According to GGA-PBE, HfTiPb2O6 (Amm2) (at p = 1.5 GPa) has a hole mass (harmonic mean over directions) of 0.533 m_e.

At the GGA-PBEsol level, InTlSeTe (Ima2) ((010) plane strained biaxially by -1%) shows a volume of 28.9 Å³/atom.

At the GFN1-xTB (tight binding) level, ordered Sn0.3Ge0.3Si0.4 (Imm2) ((001) plane strained biaxially by -1.5%) shows a volume of 25.3 Å³/atom.

According to PET-MAD-S 1.6 (machine-learned potential), In6SbAs2P3 (P31m) ((0001) plane strained biaxially by +2%) has a lowest optical phonon at the zone centre (negative if imaginary) of 48.29 cm⁻¹.